DFT results

[PBEsol on r2SCAN geometries] vanadium in place of an ruthenium atom in amorphous Ru₇₂B₂₈, averaged over sites (remark: the same calculation in r2SCAN missed its lab check; a learned potential made the glass; sites were chosen for an easy hop of the host's atom): ΔEa vs Ru self-diffusion, vacancy hop (barrier difference − binding) = -0.19 eV
[PBEsol on r2SCAN geometries] antimony in place of an ruthenium atom in amorphous Ru₈₀P₂₀, averaged over sites (remark: the same calculation in r2SCAN missed its lab check; a learned potential made the glass; some hops end in hardly any well; sites were chosen for an easy hop of the host's atom): ΔEa vs Ru self-diffusion, vacancy hop (barrier difference − binding) = -1.02 eV
[RPBE on r2SCAN geometries] germanium in place of an ruthenium atom in amorphous Ru₇₀Ta₃₀, averaged over sites (remark: the same calculation in r2SCAN missed its lab check; a learned potential made the glass; sites were chosen for an easy hop of the host's atom): ΔEa vs Ru self-diffusion, vacancy hop (barrier difference − binding) = -0.52 eV